Simulation summary

[DFT-r2SCAN] ScFe4Al (F-43m): imaginary part of the interband dielectric function at 3 eV = 15, imaginary part of the interband dielectric function at 5 eV = 9.0
[DFT-r2SCAN] MgIrPdSn (F-43m): imaginary part of the interband dielectric function at 3 eV = 9.1, imaginary part of the interband dielectric function at 5 eV = 6.3
[DFT-r2SCAN] Sc2Si (P-62m): imaginary part of the interband dielectric function at 0.5 eV = 18, imaginary part of the interband dielectric function at 0.75 eV = 17, imaginary part of the interband dielectric function at 1 eV = 15, imaginary part of the interband dielectric function at 1.25 eV = 14, imaginary part of the interband dielectric function at 1.5 eV = 20, imaginary part of the interband dielectric function at 2 eV = 18
[DFT-r2SCAN] Y2CuAl3 (P3m1): imaginary part of the interband dielectric function at 0.5 eV = 34, imaginary part of the interband dielectric function at 0.75 eV = 38, imaginary part of the interband dielectric function at 1 eV = 34, imaginary part of the interband dielectric function at 1.25 eV = 35, imaginary part of the interband dielectric function at 1.5 eV = 23, imaginary part of the interband dielectric function at 2 eV = 17
[DFT-r2SCAN] Ti3Fe2Sn3 (P-62m): imaginary part of the interband dielectric function at 3 eV = 18, imaginary part of the interband dielectric function at 5 eV = 10
[DFT-r2SCAN] CaCuGa5 (P4/mmm): imaginary part of the interband dielectric function at 3 eV = 11, imaginary part of the interband dielectric function at 5 eV = 5.1
[DFT-r2SCAN] HfPd7As2 (I4/mmm): imaginary part of the interband dielectric function at 3 eV = 11, imaginary part of the interband dielectric function at 5 eV = 8.3
[r2SCAN+rVV10] AgRh4Te8 (F-43m): imaginary part of the interband dielectric function at 3 eV = 9.8, imaginary part of the interband dielectric function at 5 eV = 5.6